C₄H₄CdN₁₀ in Pbcn
functional: r2SCAN+rVV10
single-axis rms displacement u_rms (Cd, 0 K): 0.041 Å
single-axis rms displacement u_rms (C, 0 K): 0.056 Å
single-axis rms displacement u_rms (N, 0 K): 0.061 Å
single-axis rms displacement u_rms (H, 0 K): 0.139 Å

Ca3P4 in Fdd2
functional: DFT (r2SCAN)
single-axis rms displacement u_rms (Ca, 0 K): 0.052 Å
single-axis rms displacement u_rms (P, 0 K): 0.053 Å

D019 LaAl₃
functional: DFT (r2SCAN)
single-axis rms displacement u_rms (La, 0 K): 0.035 Å
single-axis rms displacement u_rms (Al, 0 K): 0.055 Å

Nb-Pt compound NbPt in Pmma
functional: DFT (r2SCAN)
single-axis rms displacement u_rms (Nb, 0 K): 0.034 Å
single-axis rms displacement u_rms (Pt, 0 K): 0.028 Å

Li2CrVO4 in C2/m
functional: r2SCAN+U
single-axis rms displacement u_rms (Li, 0 K): 0.088 Å
single-axis rms displacement u_rms (Cr, 0 K): 0.036 Å
single-axis rms displacement u_rms (V, 0 K): 0.037 Å
single-axis rms displacement u_rms (O, 0 K): 0.052 Å

antiperovskite K₃OI
functional: r2SCAN+rVV10
single-axis rms displacement u_rms (K, 0 K): 0.067 Å
single-axis rms displacement u_rms (O, 0 K): 0.069 Å
single-axis rms displacement u_rms (I, 0 K): 0.050 Å

CeSe₂Br₂ in C2/m
functional: r2SCAN+rVV10
single-axis rms displacement u_rms (Ce, 0 K): 0.039 Å
single-axis rms displacement u_rms (Se, 0 K): 0.053 Å
single-axis rms displacement u_rms (Br, 0 K): 0.053 Å

Mg-Zr-Pd-Bi compound MgZrPd₂Bi₂ in I4̄2d
functional: DFT (r2SCAN)
single-axis rms displacement u_rms (Mg, 0 K): 0.063 Å
single-axis rms displacement u_rms (Zr, 0 K): 0.037 Å
single-axis rms displacement u_rms (Pd, 0 K): 0.038 Å
single-axis rms displacement u_rms (Bi, 0 K): 0.032 Å

perovskite CaZrS₃
functional: DFT (r2SCAN)
single-axis rms displacement u_rms (Ca, 0 K): 0.057 Å
single-axis rms displacement u_rms (Zr, 0 K): 0.040 Å
single-axis rms displacement u_rms (S, 0 K): 0.054 Å

Ba3Mg2As4 in C2/m
functional: r2SCAN+rVV10
single-axis rms displacement u_rms (Ba, 0 K): 0.041 Å
single-axis rms displacement u_rms (Mg, 0 K): 0.058 Å
single-axis rms displacement u_rms (As, 0 K): 0.045 Å

alpha-LiGaO₂
functional: DFT (r2SCAN)
single-axis rms displacement u_rms (Li, 0 K): 0.089 Å
single-axis rms displacement u_rms (Ga, 0 K): 0.035 Å
single-axis rms displacement u_rms (O, 0 K): 0.051 Å

Na₂BeB₂O₅ in C2/c
functional: DFT (r2SCAN)
single-axis rms displacement u_rms (Na, 0 K): 0.065 Å
single-axis rms displacement u_rms (Be, 0 K): 0.060 Å
single-axis rms displacement u_rms (B, 0 K): 0.054 Å
single-axis rms displacement u_rms (O, 0 K): 0.060 Å